- RuNiSi₄ (space group R3̄m, rhombohedral): WC (remark: doubtful: it includes the strain energy of another functional's geometry) ΔE_f -0.36 eV/atom
- CoCu₂ (space group Fm3̄m, cubic): PBE ΔE_f 0.68 eV/atom
- K₆CTe (space group P6̄m2, hexagonal): PBE (remark: doubtful: it includes the strain energy of another functional's geometry) ΔE_f 0.27 eV/atom
- Ga₂AlPAs₂ (space group Imm2, orthorhombic): r2SCAN ΔE_f -0.54 eV/atom